Computed values

Formula	Symmetry	Theory	Result
Ba2LaAl2Sb4	C2/m	r2SCAN+rVV10	nearest neighbours (Al–Sb) 2.68 Å; nearest neighbours (La–Sb) 3.24 Å; nearest neighbours (Ba–Sb) 3.55 Å
NpGa2	P6/mmm	r2SCAN	nearest neighbours (Ga–Ga) 2.45 Å; nearest neighbours (Np–Ga) 3.22 Å
PrCo9Si4	I4/mcm	r2SCAN	nearest neighbours (Co–Co) 2.27 Å; nearest neighbours (Co–Si) 2.31 Å; nearest neighbours (Pr–Co) 3.14 Å
metallic lithium (Li)	Im-3m	r2SCAN	nearest neighbours (Li–Li) 3.01 Å
Sc3Fe2Zn	P4/mmm	r2SCAN	nearest neighbours (Fe–Fe) 2.66 Å; nearest neighbours (Sc–Fe) 2.72 Å; nearest neighbours (Sc–Zn) 2.91 Å
C5H6O4S3	C2/c	r2SCAN+rVV10	nearest neighbours (H–O) 1.01 Å; nearest neighbours (C–H) 1.09 Å; nearest neighbours (C–O) 1.22 Å; nearest neighbours (C–S) 1.64 Å
NiFe2Te2	Ibam	r2SCAN+rVV10	nearest neighbours (Ni–Ni) 2.35 Å; nearest neighbours (Fe–Fe) 2.42 Å; nearest neighbours (Ni–Te) 2.64 Å
YCuZn11	C2/m	r2SCAN	nearest neighbours (Cu–Zn) 2.51 Å; nearest neighbours (Zn–Zn) 2.52 Å; nearest neighbours (Y–Zn) 3.09 Å